{"formula": "zincblende GaP", "xc": "PBEsol", "low-frequency dielectric constant": 12.7, "measured": "static permittivity 11.1 (zincblende, 300 K)"}
{"formula": "Sb2Se3", "sg": "Pnma, #62", "xc": "HSE06", "remark": "doubtful: the step to a band edge, which was taken from another method's bands, may not hold here", "computed direct band gap [eV]": 1.278, "measured": "smallest direct gap 1.17 eV (orthorhombic, 298 K)"}